First-principles data

According to r²SCAN shifted to the HSE06 gap, calcium cadmium oxide (CaCd2O3) [P-3m1] has a refractive index at 589 nm (E ⊥ c) of 2.19 and an index of refraction for c-polarized light (589 nm) of 2.16. At the r²SCAN+rVV10 level, Tl3Bi2NpS6 [C2/m] shows a heat of formation of -0.83 eV per atom.